First-principles data

Compound & System & Method & Remark & Result \\
\hline
a free-standing (-101) film of 8 cation layers cut from monoclinic (P21/c) Hf0.5Zr0.5O2 & Hf and Zr in alternate planes, with 1 HF taken up on each face per 35 Å² cell & r2SCAN+rVV10 & not checked against measurements & cation sublattice layer spacing L1–L2 (L1 at the surface, both faces averaged) 1.865 Å; cation sublattice layer spacing L2–L3 (L1 at the surface, both faces averaged) 2.042 Å; cation sublattice layer spacing L3–L4 (L1 at the surface, both faces averaged) 1.985 Å; cation sublattice layer spacing L4–L5 (L1 at the surface, both faces averaged) 1.973 Å \\
freestanding ZrO2 membrane with (001) faces and 6 cation layers, derived from the antipolar orthorhombic Pbca polymorph & planes indexed in a 10.1 × 5.3 × 5.1 Å lattice, strained by -3% along both in-plane axes, bare surfaces & r2SCAN+rVV10 & not checked against measurements & cation sublattice layer spacing L1–L2 (L1 at the surface, both faces averaged) 2.574 Å; cation sublattice layer spacing L2–L3 (L1 at the surface, both faces averaged) 2.603 Å; cation sublattice layer spacing L3–L4 (L1 at the surface, both faces averaged) 2.598 Å \\
cubic AlN (100) slab model (rock salt, Fm-3m, 8 cation layers, no substrate) & bare surfaces & r2SCAN+rVV10 & not checked against measurements & cation sublattice layer spacing L1–L2 (L1 at the surface, both faces averaged) 1.980 Å; cation sublattice layer spacing L2–L3 (L1 at the surface, both faces averaged) 2.022 Å; cation sublattice layer spacing L3–L4 (L1 at the surface, both faces averaged) 2.013 Å; cation sublattice layer spacing L4–L5 (L1 at the surface, both faces averaged) 2.014 Å \\
isolated TiO2(101) slab of 4 cation layers cleaved from bulk anatase (I41/amd) & 2×1 cell, with 2 × (O replaced by 2 F) on each face per 39 Å² cell & r2SCAN+rVV10 & not checked against measurements & cation sublattice layer spacing L1–L2 (L1 at the surface, both faces averaged) 3.535 Å; cation sublattice layer spacing L2–L3 (L1 at the surface, both faces averaged) 3.524 Å \\
cubic MgO (100) slab model (rock salt, Fm-3m, 8 cation layers, no substrate) & double-sided adsorption, 5 H2O per side per (2×2) cell of 35 Å² & r2SCAN+rVV10 & not checked against measurements & cation sublattice layer spacing L1–L2 (L1 at the surface, both faces averaged) 2.141 Å; cation sublattice layer spacing L2–L3 (L1 at the surface, both faces averaged) 2.088 Å; cation sublattice layer spacing L3–L4 (L1 at the surface, both faces averaged) 2.095 Å; cation sublattice layer spacing L4–L5 (L1 at the surface, both faces averaged) 2.093 Å \\
vacuum-separated HfO2 (100) slab containing 6 cation planes and constructed from the nonpolar orthorhombic structure (space group Pbcn) & clean slab, indexed to a 4.9 × 5.7 × 5.2 Å bulk cell & r2SCAN+rVV10 & not checked against measurements & cation sublattice layer spacing L1–L2 (L1 at the surface, both faces averaged) 2.433 Å; cation sublattice layer spacing L2–L3 (L1 at the surface, both faces averaged) 2.454 Å; cation sublattice layer spacing L3–L4 (L1 at the surface, both faces averaged) 2.447 Å \\
free-standing (01-11) film of 6 cation layers cut from hexagonal (P-3m1) La2O3 & clean slab, indexed to a 3.9 × 3.9 × 6.1 Å bulk cell & r2SCAN+rVV10 & not checked against measurements & cation sublattice layer spacing L1–L2 (L1 at the surface, both faces averaged) 2.921 Å; cation sublattice layer spacing L2–L3 (L1 at the surface, both faces averaged) 2.990 Å; cation sublattice layer spacing L3–L4 (L1 at the surface, both faces averaged) 2.955 Å \\
free-standing Al2O3(100) (θ parent phase, C2/m, thickness of 3 cation layers) & clean slab, indexed to a 11.8 × 2.9 × 5.6 Å bulk cell & r2SCAN+rVV10 & not checked against measurements & d_1,2 (cation layers numbered from the higher-E_vac surface) 2.961 Å; d_2,3 (cation layers numbered from the higher-E_vac surface) 2.844 Å \\